DFT results

Ag1 Au1 K2 P2 Rb2 in Pm, monoclinic by WC → calculated band gap 1.02 eV
B1 Be2 Cl2 K1 O3 in R32, rhombohedral by HSE06@PBE → calculated band gap 7.12 eV
Bi2 O6 Sn1 Zr1 in R3, rhombohedral, +4.5% shear strain between [0001] and [1-100] by GGA-PBEsol → calculated band gap 1.43 eV
Cr1 P1 V1 in P6̄2m, hexagonal, on the lattice of TiCrP by PBEsol+DMFT → calculated band gap 0.00 eV
CH₄N₂Se in P4̄2₁m, tetragonal, +3% biaxial strain in the (001) plane, other dimensions held by LDA → calculated band gap 3.22 eV
C3 N6 Y2 in C2/m, monoclinic by LDA → calculated band gap 2.29 eV
F2 Te1 Th1 in Pmmn, orthorhombic by DD-r²SCANH → calculated band gap 2.44 eV
Ba1 Fe1 O6 Se1 in P312, trigonal by r²SCAN+SOC → calculated band gap 0.91 eV
Au3 W1 in Pmmn, orthorhombic, +0.75% uniaxial strain along [010] by LAK → calculated band gap 0.00 eV
Pb2ZnS2Se in Cmc21, -1.5% biaxial strain in the (001) plane by GW (G₀W₀@r²SCAN) → calculated band gap 1.46 eV
Br2 Pd1 S6 in P1̄, triclinic, -0.5% uniaxial strain along [001] by SOGGA11-X → calculated band gap 4.02 eV
ScPt5In2 in I4/mmm, +1.5% biaxial strain in the (001) plane by LDA → calculated band gap 0.00 eV
HfRhIn5 in P4/mmm by HSE → calculated band gap 0.00 eV
Dy1 H1 O2 in P2₁/m, monoclinic, on the lattice of SmHO2 by HSE → calculated band gap 5.10 eV
Au1 Cl3 in P2₁/c, monoclinic, at 8 GPa by HSE06+D3 → calculated band gap 2.24 eV
ordered Sn₀.₁₂₅Ge₀.₁₂₅Si₀.₇₅ in I4̄, tetragonal, +2.4% biaxial strain in the (100) plane, other dimensions held by HSE → calculated band gap 0.96 eV